Simulation summary

ordered PbS0.5Se0.25Te0.25 in P4mm, #99, antimony at the tellurium position, 1 in 4; r2SCAN (remark: doubtful: the moment doesn't fit the electron count, so bands are partly filled on this k-mesh); net spin moment of the cell 0.557 μB; largest spin moment on one atom 0.096 μB
BaLa2O4 in Cmcm, P substituting for O (next to 2 Ba and 2 La), 12.5% P; r2SCAN (remark: doubtful); net spin moment of the cell 0.143 μB; largest spin moment on one atom 0.100 μB
AsNbO4 in Pc, #7, phosphorus at the oxygen position (site 3 of 4), 1 in 16; r2SCAN; net spin moment of the cell 1 μB; largest spin moment on one atom 0.484 μB
Cr3Ge in Pm-3n, #223, manganese at the germanium position, 1 in 8; r²SCAN+rVV10 (remark: doubtful); net spin moment of the cell 2.66 μB